FeCo2NiGe8 (space group P4/mmm), at 4 GPa by PBEsol → cell parameter a 5.555 Å, unit cell dimension c 5.559 Å, volumetric mass density 7.874 g/cm3, nearest-neighbor distance averaged over all atoms 2.402 Å, average nearest-neighbor distance at the 4-coordinate Ge site 2.406 Å
PbCdS2 (space group No. 140) by r2SCAN+rVV10 → enthalpy of formation -0.66 eV/atom